Computed values

## Ta5Ni4P4 [I4/m], element: Ni, temperature: 1600, vacancies: 2
PET-MAD, by classical dynamics results
remark: an upper limit
log10 Ni self-diffusivity (or upper limit) in MD simulations with a universal machine-learned force field at T = 1600 K and 2% Ni-site vacancy concentration: -8.07 cm²/s